Computed values

Zr6CuBi2 [P-62m, No. 189] by r2SCAN meta-GGA → volumetric mass density 8.46 g/cm3, energy relative to the most stable decomposition products -36 meV atom⁻¹, cohesive energy 5.10 eV atom⁻¹, DOS at the Fermi level 0.76 per eV per atom
rock-salt AgF [Fm-3m, No. 225] by r2SCAN meta-GGA → volumetric mass density 7.07 g/cm3, energy relative to the most stable decomposition products 20 meV atom⁻¹, cohesive energy 3.00 eV atom⁻¹; vs experimental value: density 7.076 g/cm³ (rock salt (B1)), cohesive energy 135.5 kcal/mol (NaCl type)
IrW7Se16 [Amm2, No. 38] by r2SCAN+rVV10 → volumetric mass density 9.13 g/cm3, energy relative to the most stable decomposition products 100 meV atom⁻¹, cohesive energy 5.06 eV atom⁻¹, DOS at the Fermi level 0.12 per eV per atom
TiVGeC [P-3m1] by r2SCAN meta-GGA → volumetric mass density 6.10 g/cm3, energy relative to the most stable decomposition products 3 meV atom⁻¹, cohesive energy 5.93 eV atom⁻¹, DOS at the Fermi level 0.36 per eV per atom
Ba4Si2Te5Se3 [P1, No. 1] by r2SCAN+rVV10 → volumetric mass density 5.11 g/cm3, energy relative to the most stable decomposition products 7 meV atom⁻¹, cohesive energy 4.24 eV atom⁻¹
Y2AgAl3 [R-3m, No. 166] by r2SCAN meta-GGA → volumetric mass density 5.01 g/cm3, energy relative to the most stable decomposition products 14 meV atom⁻¹, cohesive energy 4.17 eV atom⁻¹, DOS at the Fermi level 0.59 per eV per atom
Ag3ScCl6 [R-3, No. 148] by r2SCAN+rVV10 → volumetric mass density 4.19 g/cm3, energy relative to the most stable decomposition products 19 meV atom⁻¹, cohesive energy 3.55 eV atom⁻¹
Fe8Al3 [R-3m, No. 166] by r2SCAN meta-GGA → volumetric mass density 6.55 g/cm3, energy relative to the most stable decomposition products 25 meV atom⁻¹, cohesive energy 4.55 eV atom⁻¹, DOS at the Fermi level 0.73 per eV per atom